Computed values

Compound	Space group	System	Method	Remark	Result
YVNO	No. 123	-	TPSS	-	maximum site-projected spin moment 2.265 μB
NbW	Amm2	+0.8% uniaxial strain along [001]	MACE-MPA-0 (machine-learned potential)	-	strain energy per atom 0.628 meV/atom; uniaxial stress (+ tensile, − compressive) 1.489 GPa
Ba2TiPbO6	P4/mmm	-	MACE-MPA-0 (machine-learned potential)	-	B_0 123 GPa
Cu4Al3	No. 71	-	AM05	doubtful: it includes the strain energy of another functional's geometry	ΔH_f -0.17 eV per atom
Sr3Cu2Fe2O5S2	No. 139	-	GGA-PBEsol	-	mean density of states in a window of roughly ±0.4 eV centred on E_F 0.326 states/eV per atom; near-E_F spin polarization -28.26 %; maximum site-projected spin moment 3.024 μB
In3Al2Ga2Sb2As5	No. 8	-	r²SCAN	-	hole eff. mass (directional harmonic avg.) 0.094 m₀
Ti5MoRu4	No. 123	+3% shear strain between [001] and [110]	MACE-MPA-0 (machine-learned potential)	-	strain energy per atom 2.828 meV/atom; shear stress 2.049 GPa
VPd3	No. 69	+2% biaxial strain in the (001) plane	GGA-PBEsol	-	unit-cell parameter a 5.500 Å; b 5.507 Å; c lattice constant 7.543 Å; density 10.76 g/cc; average nearest-neighbor distance 2.710 Å; minimum first-shell distance around V 2.710 Å
SrAuS2	No. 12	-	MACE-MPA-0 (machine-learned potential)	-	B_0 45 GPa
Mg3STe2	No. 44	-	LAK	-	average volume per atom 30.1 Å³/atom
WTa2S4Se2	No. 187	-4.5% biaxial strain in the (0001) plane, other dimensions held	r2SCAN+D3(BJ)	-	calculated energy gap 0.00 eV
Fe3Cu	No. 123	on the lattice of Fe3Ir	PET-OMat-S (machine-learned potential)	-	second-order elastic constant C11 199.0 GPa; second-order elastic constant C12 27.87 GPa; second-order elastic constant C13 104.8 GPa; second-order elastic constant C33 114.6 GPa; second-order elastic constant C44 74.44 GPa